Computed values

[r2SCAN meta-GGA] Al11S16 (P-4m2): average Bader charge of Al = 2.34 e, average Bader charge of S = -1.61 e
[r2SCAN+rVV10] monoclinic KCeGeSe₄ (No. 4): EFG tensor eigenvalue Vzz for K = 0.87 ×10²¹ V/m², potassium electric field gradient (EFG) asymmetry parameter = 0.25, magnitude of the K quadrupole coupling constant = 1.27 MHz, K NQR frequency ν_NQR (highest line) = 0.640 MHz, EFG tensor eigenvalue Vzz for Ge = -2.08 ×10²¹ V/m², germanium electric field gradient (EFG) asymmetry parameter = 0.67
[r2SCAN+rVV10 shifted to the HSE06 gap] monoclinic CsRb₃Ag₂Sb₂ (No. 6): calculated absorption onset energy minus bandgap = 0.37 eV, E_onset (direct absorption, α = 10/μm) = 2.40 eV, α_dir(589 nm) = 1.3 per μm, limiting efficiency of a 0.5-micrometre-thick solar cell based on the direct absorption spectrum = 18.9 %
[HSE06 hybrid DFT] trigonal ZnTiWO₆ (No. 163): calculated smallest direct gap = 4.30 eV, calculated band-gap energy (incl. SOC) = 4.08 eV, calculated lowest direct bandgap including spin-orbit interaction = 4.28 eV